Computed values

Co1 Pt1 Ru1 Si6 [No. 44], biaxial ε_∥ = -0.5%, (100) plane | DFT-PBE | lattice parameter a: 3.901 Å | unit-cell edge length b: 5.896 Å | cell length c: 11.46 Å | theoretical density: 6.596 g/cm³ | average nearest-neighbor distance ⟨d_NN⟩: 2.357 Å | distance from ruthenium to the closest atom in its first coordination shell: 2.440 Å